First-principles data

the relaxation of a second structure type (r2SCAN+rVV10) run on wurtzite LiBr in P63mc finished: calculated change of the functional's gap to the rock-salt form = 0.33 eV, change of volume to the rock-salt form = -17.8 %
the relaxation of a second structure type (r2SCAN) run on MgPo in F-43m, no. 216 finished: calculated change of the functional's gap to the rock-salt form = -1.27 eV, change of volume to the rock-salt form = -21.7 %